{"formula": "Sr3HfSn2O9", "sg": "P4/mmm", "xc": "GGA-PBEsol", "remark": "doubtful: it includes the strain energy of another functional's geometry", "formation energy [eV/atom]": -2.64}
{"formula": "rhombohedral YAlO3", "sg": "R-3c, #167", "xc": "r²SCAN", "formation energy [eV/atom]": -3.68, "observed": "YAlO3 (perovskite, Pnma): formation enthalpy -1813.4 kJ/mol, or -3.7589 eV/atom (298 K)"}
{"formula": "monoclinic RuPdTi2Ge4", "sg": "Pm, #6", "xc": "GGA-PBE", "remark": "doubtful: it includes the strain energy of another functional's geometry", "formation energy [eV/atom]": -0.35}
{"formula": "monoclinic Sn2Te3S", "sg": "Cm, #8", "xc": "LAK", "remark": "doubtful: it includes the strain energy of another functional's geometry", "formation energy [eV/atom]": -0.08}
{"formula": "rhombohedral Hf4TiCN4", "sg": "R3m, #160", "xc": "PW91", "remark": "doubtful: it includes the strain energy of another functional's geometry", "formation energy [eV/atom]": -1.78}
{"formula": "monoclinic TaNb3P4", "sg": "C2, #5", "xc": "LDA", "remark": "doubtful: it includes the strain energy of another functional's geometry", "formation energy [eV/atom]": -1.11}
{"formula": "orthorhombic SiSn", "sg": "Pmm2, #25", "xc": "PET-OMAD-S (machine-learned potential)", "formation energy [eV/atom]": 0.13}
{"formula": "AgBiNCl", "sg": "R3m", "xc": "MACE-MPA-0 (machine-learned potential)", "remark": "doubtful: it includes the strain energy of another functional's geometry", "formation energy [eV/atom]": 0.13}
{"formula": "trigonal Mo2Re2S7Se", "sg": "P3m1, #156", "xc": "PBE+D3(BJ)", "formation energy [eV/atom]": -0.68}
{"formula": "monoclinic CsV3O8", "sg": "P2_1/m, #11", "xc": "PBE+U", "formation energy [eV/atom]": -2.38}
{"formula": "SiCO4", "sg": "C2", "xc": "GGA-PBEsol", "formation energy [eV/atom]": -1.96}
{"formula": "ZrW2TiSi4", "sg": "Pmm2", "xc": "PET-OMat-S (machine-learned potential)", "formation energy [eV/atom]": -0.25}